Calculated properties

monoclinic chromium vanadium oxide CrVO4 in Cc, monoclinic | HSE06 hybrid DFT | calculated minimum vertical gap between the valence and conduction bands: 2.67 eV | ρ: 4.57 g/cm^3
monoclinic intermetallic Nb2FeCo in Cm, monoclinic | r2SCAN meta-GGA (remark: the magnetic order is undecided) | net spin moment: 0.67 Bohr magnetons per atom